DFT results

| crystal | symmetry | case | measured | method | result |
|---|---|---|---|---|---|
| ReWS₄ | P3̄m1 | at 6 GPa | - | PBE+D3(BJ) | lattice parameter a 3.086 Å; unit cell dimension c 22.94 Å; crystal density 8.743 g/cc; mean nearest-neighbour (NN) spacing 2.384 Å; average distance from the W site to its 6 nearest neighbors 2.388 Å |
| wurtzite InAs | P63mc | - | InAs (F-43m): shear modulus 30.5 GPa (isotropic average), Young's modulus 74 GPa | GGA-PBE | G_VRH 24.37 GPa; polycrystalline Young's modulus (Hill) 62.61 GPa; elastic tensor component C11 83.57 GPa; elastic tensor component C12 35.48 GPa; elastic tensor component C13 25.14 GPa; elastic tensor component C33 97.39 GPa |